[r2SCAN] Ga4Se3Te3, two-dimensional (2D) nanosheet, keeping the Sb4Se3Te3 lattice (remark: doubtful: a control may not isolate what it is meant to, or may not be quite as described): computed smallest direct gap = 0.636 eV
[PBEsol] Pb2Al2Ni7 (space group P-6m2): density of states within about 0.4 eV of the Fermi level = 0.603 states/eV per atom
[AM05] AlGaSb2 (space group Pmc21) (remark: doubtful: it includes the strain energy of another functional's geometry): formation energy = -0.1 eV/atom
[PBE] SiCO4 (space group C2): volume = 13 Å³/atom
[PBE] lanthanum chromium oxide (space group Pnma), keeping the YCrO3 lattice: largest spin moment on one atom = 2.242 μB; vs experiment: unstrained LaCrO3 (orthorhombic perovskite, Pnma): ordered moment 2.5 μB (for Cr, neutron diffraction)
[rev-vdW-DF2] PbSiCSn (space group R3m): density of states within about 0.2 eV of the Fermi level = 0.284 states/eV per atom
[PBEsol] Ni2Ge (space group P63/mmc), on the lattice of Pt2Ge: net magnetic moment = 0.0 μB/atom
[PBEsol] L10 PtNi (space group P4/mmm), at 16 GPa (remark: without LO-TO splitting): highest zone-center phonon frequency = 295 cm-1
[HSE06@PBE] Al8Se7S (space group Pm): computed band gap = 1.9 eV
[r2SCAN] PdCoIr2Si8 (space group R-3m): density of states within about 0.4 eV of the Fermi level = 0.267 states/eV per atom
[PBEsol] Ba2SrTi3O9 (space group Pm), -2.4% biaxial strain in the (001) plane: mean electron effective mass = 0.58 m_e
[PBEsol] GeSi5N8 (space group Pm), under biaxial strain of -0.5% in the (010) plane: longest distance from Si to its first shell of neighbours = 1.755 Å, strain normal to the (010) plane = 0.222 %